First-principles data

TaMo6 (space group Fmmm, orthorhombic) was studied in EAM (force field), where its Hill shear modulus equals 114.1 GPa and its VRH Young's modulus equals 297.6 GPa.

Sr2PbTiO6 (space group P4/mmm, tetragonal) was studied in SevenNet-0 (machine-learned potential), where its Hill shear modulus equals 74.96 GPa, its VRH Young's modulus equals 188.7 GPa, its c11 equals 249.0 GPa, its c12 equals 67.99 GPa, its c13 equals 70.30 GPa and its c33 equals 257.1 GPa.

Within SevenNet-l3i5 (machine-learned potential), SrAl2HfO6 (space group P4/mmm, tetragonal) is found to have a Hill shear modulus of 115.2 GPa, a VRH Young's modulus of 287.0 GPa, a c11 of 311.6 GPa, a c12 of 146.5 GPa, a c13 of 106.2 GPa and a c33 of 352.0 GPa.

InGaPAs (space group R3m, rhombohedral) (fixed InGaPSb cell) was studied in PET-OMat-S (machine-learned potential), where its Hill shear modulus equals 30.65 GPa, its VRH Young's modulus equals 69.71 GPa, its c11 equals 75.66 GPa, its c12 equals 13.01 GPa, its c13 equals 6.44 GPa and its c33 equals 85.17 GPa.